Computed values

tetragonal HfCoAl5 (P4/mmm), neutral cobalt monovacancy, 28-atom supercell, referenced to the pure elements by DFT-LDA → formation energy 2.42 eV
tetragonal Hf2TiSi2 (P4/mbm) by SevenNet-0 (machine-learned potential) → elastic constant C44 69.92 GPa, Poisson's ratio (Hill average) 0.326, longitudinal speed of sound in a polycrystal 5.007 km/s, transverse speed of sound in a polycrystal 2.545 km/s, elastic Debye temperature 328.1 K
CsCO3 (R-3c), neutral Cs vacancy, 40-atom cell by DFT-LDA (remark: doubtful: the moment doesn't fit the electron count, so bands are partly filled on this k-mesh) → net spin moment of the cell 3.27 μB, largest spin moment on one atom 0.320 μB
MgCd5S4Te2 (Cm), neutral S vacancy (site 2 of 4), 36-atom cell by M06-2X → calculated widest gap near the Fermi level 4.340 eV, calculated gap between filled and empty levels 4.340 eV
monoclinic In3GaPAs3 (Cm), (010) face, 6.3-Å-thick slab by PBEsol+D3 → ionization energy 5.02 eV
triclinic YNiZn11 (P-1), neutral zinc monovacancy (next to 2 Ni and 8 Zn), cell size N_atoms = 26 by MS1 → density of states within about 0.4 eV of the Fermi level 0.385 states/eV per atom
monoclinic SrY2F8 (C2) by DFT-LDA (remark: doubtful: it includes the strain energy of another functional's geometry) → formation energy -4.33 eV/atom
monoclinic ScPd6Ga2 (C2/m), (100) face, 7.6-Å-thick slab by r2SCAN meta-GGA → surface energy 1.45 J/m2
CrCo2 (Cmcm), (010) surface, 12.8 Å film by AM05 → net magnetic moment 0.28 μB/atom
orthorhombic Mg4Mo3WN8 (Imm2) by DFT-LDA (remark: doubtful: it includes the strain energy of another functional's geometry) → energy of mixing from MgMoN2 and MgWN2 in the P63/mmc structure -1.709 meV/atom
monoclinic BaPdBiSb (P21/m), neutral palladium self-interstitial, cell size N_atoms = 32 by HISS → density of states within about 0.4 eV of the Fermi level 0.304 states/eV per atom
gamma-InSe (R3m), Li substituting for Se (site 1 of 2), 1 in 14 by r2SCAN+rVV10 → lattice constant a 3.973 Å, lattice constant c 25.30 Å, mean distance from the doped site to its 3 nearest neighbours 2.716 Å, change in volume per atom -2.419 %